Formula  System  Functional  Remark  B 1s binding-energy shift from the defect-free crystal in the initial-state approximation (average of 3 atoms 2.0 Å from the defect center) [eV]  B 1s binding-energy shift from the defect-free crystal in the initial-state approximation (average of 3 atoms 3.2 Å from the defect center) [eV]
zinc blende BN  (O_N + Be_B) complex, charge 0  r2SCAN meta-GGA  such values missed their lab check, which had only other elements  0.94  -0.25